Calculated properties

compound	case	theory	remark	result
elementary step *CH2NH2 → *CH2NH + *H on the Ni/Si-terminated (010) facet of NiSi in the cell setting with b < a < c	-	rev-vdW-DF2	this method missed its lab check	activation barrier from the adsorbed reactant 0.90 eV
gaseous Mo(C2Me2)(CO)4	name: (2-butyne)tetracarbonylmolybdenum	binary-encounter-Bethe (BEB) theory on G0W0 levels//ωB97X-D3(BJ)	not checked against measurements	electron-impact ionization rate coefficient (Maxwellian electrons, kT = 2 eV) 1.3e-15 m³/s; electron-impact ionization rate coefficient (Maxwellian electrons, kT = 3 eV) 7.6e-15 m³/s; electron-impact ionization rate coefficient (Maxwellian electrons, kT = 5 eV) 4.1e-14 m³/s; electron-impact ionization rate coefficient (Maxwellian electrons, kT = 10 eV) 2e-13 m³/s
Si dangling bond (backed by two Si and one O) with added OH near the interface of SiO2 on Si0.75Ge0.25(001) strained to Si	depth in Si0.75Ge0.25 = 0.8 Å, relative to interface 2	DFT-HSE06	one site in one model; the site was built around H, so may be tight; a lower structure may be missing; not checked against measurements	binding energy (positive if bound) relative to a free OH radical (charge 0 before and after) 4.39 eV; binding energy (positive if bound) relative to a free OH radical (Fermi level at the VBM of Si0.75Ge0.25) 4.07 eV; binding energy (positive if bound) relative to a free OH radical (Fermi level at mid-gap of Si0.75Ge0.25) 4.39 eV; binding energy (positive if bound) relative to a free OH radical (Fermi level at the CBM of Si0.75Ge0.25) 4.39 eV
otherwise H-covered Ge(001)-2×1	reaction C(CH3)3* → H* + CH2C(CH3)2(g) (β-hydride elimination; the group's β H atom goes to the Ge atom that bore the alkyl) at the two atoms of one dimer (Ge-C(CH3)3 and Ge-H), 2.56 nm² cell	r²SCAN+rVV10	-	zero-point correction to the reaction energy (to the separated products) -0.17 eV
decomposition of surface-bound CH4 to surface-bound CH3 and hydrogen adatom on Ir(100)	-	harmonic transition-state theory on rev-vdW-DF2	this method missed its lab check on barriers	log10 of the forward rate constant in s⁻¹ (200 °C) 8.2; log10 of the forward rate constant in s⁻¹ (300 °C) 8.6; log10 of the forward rate constant in s⁻¹ (400 °C) 9.0; log10 of the backward rate constant in s⁻¹ (300 °C, per site at unit coverages) 7.1; log10 of the reaction probability per collision from the gas (300 °C) -2.7
Si–Si bond cleavage by water in the Si cluster model Si(SiH3)(OH)2-SiH3 in the aqueous phase	without additional explicit water molecules, etchant 1 mol L⁻¹, direct path (no adduct)	PBE0-D3(BJ)/SMD//B3LYP-D4	this method missed its lab check	Gibbs energy of the reactant complex relative to the separated reactants (25 °C) 3.1 kJ/mol; Gibbs energy of the transition state relative to the separated reactants (Si-O forms, Si-Si breaks and H transfer, 25 °C) 137.6 kJ/mol; Gibbs energy of the product complex relative to the separated reactants (25 °C) -81.3 kJ/mol
titanium-doped α-Ga2O3, R-3c, with Ti substituting for 1.56% of the Ga atoms (6.5×10²⁰ /cm³)	neutral dopants repeated periodically, r2SCAN lattice constants of the undoped host, site symmetry 1, SOC neglected	TASK on r²SCAN geometries	not checked against measurements; another form is close in energy, and other methods may prefer it	share of the conduction band edge on Ti 0.2 %; spin splitting of the conduction band edge (minority minus majority) 0.007 eV
an N dangling bond (backed by two Si) with S in place of the N near the interface of Si3N4 on the polar faces of GaN	2.7 Å into the amorphous Si3N4 from interface 1, the Ga face, (0001), of GaN against Si3N4	TASK	one site in one model; one charge is only metastable; the glass itself may hold the carrier; the same calculation in HSE06 missed its lab check	transition level above valence band of GaN (+1/0) 0.18 eV